crystal  space group  case  method  result  expt.
trigonal C4Cs4PdPt  P-3m1, #164  (2+2) SL  r2SCAN  volumetric mass density 4.968 g cm⁻³; average nearest-neighbor distance 2.237 Å; lattice parameter along the a axis 5.688 Å; length of lattice vector c 21.02 Å; average bond length from Pd to its 2 closest atoms 2.009 Å; average bond length from Pt to its 2 closest atoms 1.981 Å  -
Heusler Co2FeGe  Fm-3m  -  PBE  volumetric mass density 8.674 g cm⁻³; average nearest-neighbor distance 2.483 Å; lattice parameter along the a axis 5.735 Å; average bond length from Ge to its 8 closest atoms 2.483 Å  a = 5.738 Å (Heusler)
tetragonal Ba4BiSb  P4/mmm, #123  (2+2) SL  r2SCAN  volumetric mass density 5.484 g cm⁻³; average nearest-neighbor distance 3.599 Å; lattice parameter along the a axis 5.277 Å; length of lattice vector c 19.14 Å; average bond length from Bi to its 9 closest atoms 3.746 Å; average bond length from Sb to its 9 closest atoms 3.723 Å  -
PdCd2Zn  Pmm2  -  PBE  volumetric mass density 9.179 g cm⁻³; average nearest-neighbor distance 2.819 Å; lattice parameter along the a axis 3.093 Å; b 4.603 Å; length of lattice vector c 5.039 Å; average bond length from Pd to its 12 closest atoms 2.928 Å  -